First-principles data

Crystal  Space group  Case  Functional  Remark  Result
adsorbed Au monomer at a type-B step (triangular microfacet) on Cu(111)  -  -  transition-state theory on RPBE with r2SCAN+rVV10's prefactor  the same calculation in r2SCAN+rVV10 missed its lab check on barriers; the prefactor is assumed, and may be tenfold off  k$_{ex}$,down per path (T = 25 °C) 6.5e+07 s⁻¹; k$_{ex}$,down per path (T = 100 °C) 4.6e+08 s⁻¹; k$_{ex}$,down per path (T = 250 °C) 4.4e+09 s⁻¹; k$_{ex}$,down per path (T = 400 °C) 1.5e+10 s⁻¹
Al(CH$_{3}$CH(CH$_{2}$)CH$_{3}$)(Cp)* decomposition to Al(Cp)* and CH$_{3}$CH(CH$_{2}$)CH$_{3}$* on NiAl(110) (Al/Ni-terminated)  -  -  RPBE//rev-vdW-DF2  this method puts whole depositions too far uphill  energy change of the surface reaction, each species adsorbed on its own -0.21 eV
bare (-111) surface of monoclinic HfO$_{2}$  -  etch step *Hf + *OH + HBr(g) → *Hf-Br + H2O(g) (HBr turning OH into H2O; once the site has reacted with 1 HBr), 1.31 nm^2 surface supercell  RPBE//r2SCAN+rVV10  not checked against measurements  reactant adsorption energy before reaction (negative means binding) 0.10 eV; ΔE$_{rxn}$ (separated reactants → adsorbed products, before desorption) -0.16 eV
SiFN(CH$_{3}$)$_{2}$/PtSi(011), Si-terminated, axes b < a < c  -  -  RPBE//rev-vdW-DF2  the same calculation in rev-vdW-DF2 missed its lab check  formation energy referenced to gas-phase CH$_{4}$, NH$_{3}$, SiH$_{4}$, HF and H$_{2}$ 0.66 eV
BCl$_{3}$ on amorphous Si$_{2}$N$_{2}$O with 1.7 NH$_{2}$/nm², 3.4 OH/nm² and 3.4 NH/nm²  -  not dissociated, surface concentration 0.85E14 cm-2  r2SCAN+rVV10  not checked against measurements; one small patch, and a learned potential made the glass; the surface is metastable, as it has a lower form; a bond of the surface opens  adsorption energy E$_{ads}$ (negative = exothermic) -1.50 eV
shandite-type Sn$_{2}$Ni$_{3}$S$_{2}$  R-3m, #166  r2SCAN-relaxed structure  r2SCAN + Boltzmann transport with a constant mean free path  this method missed its lab check; the bands' parts of the mean Hall coefficient nearly cancel, so unequal scattering could change even its sign  ordinary Hall coefficient R$_{0}$ at 295 K in a weak field parallel to a (negative for electron-like carriers) -1.75 ×10⁻¹⁰ m³/C; low-field ordinary R$_{H}$ (295 K, H ∥ c) -3.76 ×10⁻¹⁰ m³/C; directionally averaged low-field Hall coefficient R$_{0}$ at T = 295 K -2.42 ×10⁻¹⁰ m³/C
Si(100)-(2×1)-H phase with all dimers doubly occupied as H–Si–Si–H  -  gain peak (mostly the Si-H stretch of SiH bonded to three Si) in the infrared difference spectrum (after less before, reacting groups only, field normal to the surface, 20 cm-1 line width) of the step Si-H* + SiCl4 → Si-SiCl3* + HCl, supercell cross-section 1.2 nm²  r2SCAN+rVV10  the product may have lower forms  harm. freq. 2186 cm^-1
gaseous ZrCl(OEt)⁻  -  doublet, anion of: chloro(ethoxo)zirconium  ωB97X-D3(BJ)  -  ZPE correction 1.920 eV
(0001) surface of β-Si$_{3}$N$_{4}$ bearing 6.0 NH$_{2}$ and 6.0 NH per square nanometer  -  gain peak (mostly the scissor of NH2 bonded to two Si) in the infrared difference spectrum (after less before, reacting groups only, field normal to the surface, 20 cm-1 line width) of the step N-H* + MoCl5 → N-MoCl4* + HCl, supercell cross-section 1.5 nm²  r2SCAN+rVV10  not checked against measurements; the product may have lower forms  integrated absorption intensity A gained per cell, as for one IR line of equal height 28 km/mol
amorphous InGaZnO4 of low density (4.75 g/cm³)  -  O atom (bonded to 2 In and 1 Ga; 2.79 Å from the defect) at an O vacancy (charge +2; the missing O was bonded to 1 In, 1 Ga and 1 Zn; nearest metals Ga at 2.1 Å, In at 2.5 Å, Zn at 2.5 Å, In at 3.3 Å and Ga at 3.4 Å)  DFT-r2SCAN  not checked against measurements; a learned potential made the glass; without the cell's charged background, about 0.2 eV higher per unit of positive charge; with the core hole its sign may differ  initial-state O 1s core-level shift (CLS) from the mean O binding energy in the defect-free film 0.01 eV; initial-state O 1s core-level binding energy shift relative to the same atom in the defect-free structure -0.07 eV
the aqueous cleavage of the Si-N bond of SiH-NH at a corner of the cage Si4(NH)6, whose other corners bear H (a cluster model of silicon nitride) by HF with H3O⁺  -  3 further explicit waters, etchant at 1 mol/L, its parts already together, associative path  PBE0-D3(BJ)/SMD//B3LYP-D4  this method missed its lab check; in ωB97M-V/SMD it lies below a neighboring minimum, so is no barrier from that side  free energy of TS1 with respect to the isolated reactants at 25 °C (Si–F formation with 3 H transfers) -27.3 kJ/mol; ΔG of TS2 vs. separated reactants (Si–N cleavage, 25 °C) -86.9 kJ/mol
clean Cu(111) vs. a-Si$_{3}$N$_{4}$ bearing 4.3 NH$_{2}$/nm² and 4.3 NH/nm²  -  initial uptake of tetrakis(tert-butoxo)hafnium after the inhibitor 3-hexyne (100 Pa; a full layer wherever it stays), precursor pressure at the surface 10 Pa  transition-state theory on r2SCAN+rVV10 (no better than guessing on published processes)  this method missed its lab check on sticking probabilities; first steps on ideal surfaces, not a film's selectivity; one patch of a glass that a learned potential made; the slab has a lower form; this approach missed its lab check on selectivity; uptake on Cu(111) is rough  log10 of the ratio of the uptake rate on Cu(111) to that on Si$_{3}$N$_{4}$ at 250 °C -21.2; log10 of the ratio of the uptake rate on Cu(111) to that on Si$_{3}$N$_{4}$ at 350 °C -17.6